Simulation summary

DFT (PBEsol) gives the SnGe2SeTe2 (010) surface (Cm, no. 8) (8.4 Å film) an ionization potential of 4.52 eV.
DFT-LDA gives the (11-20) surface of NaBeP (P63/mmc) (9.2 Å film) an ionization potential of 4.88 eV.
HSE06 hybrid DFT predicts that the (11-20) surface of KBaSb (P63/mmc) (8.9 Å film) has an ionization potential of 3.00 eV.
HLE17 gives a sheet of AlCl3 (R-3) (3 layers) an ionization potential of 9.81 eV.